Calculations on N<sub>2</sub> adsorbed on the Ir (111) facet with rev-vdW-DF2 yield a shortest bond from adsorbate N to surface Ir of 1.93 Å and a N-N bond length within the adsorbate of 1.12 Å.